r2SCAN+rVV10 run on Li5AsO (space group Ama2, no. 40) finished: total magnetic moment per atom = 0.0 Bohr magnetons per atom
r2SCAN+rVV10 run on Au2ZrOSe4 (space group P1, no. 1) finished: volumetric mass density = 7.07 g/cm3, energy above the convex hull of competing phases = 66 meV atom⁻¹, cohesive energy Ec = 4.41 eV/atom